DFT results

crystal, space group, case, functional, remark, result
Ba4NiO6, R-3c, "neutral O vacancy, 44-atom cell", hybrid DFT (HSE06), -, average displacement of first-nearest-neighbor atoms away from the defect site 0.131 Å; greatest distance moved by any host atom 1.530 Å
GaAl6P3As4, Imm2, "neutral V_Al (site 1 of 6), 28-atom cell, from the pure elements", DFT (LDA), doubtful: it includes the strain energy of another functional's geometry, E_f 4.20 eV
Cu2O, Pn-3m, "Cr substituting for Cu, 1 in 16", DFT (PBEsol), -, total magnetic moment per cell 4.97 μ_B; largest atomic spin magnetic moment 2.924 μ_B
Ta2W3S8Se2, Cm, "2D slab, 1 layer", DFT (LDA), -, electron affinity χ 5.73 eV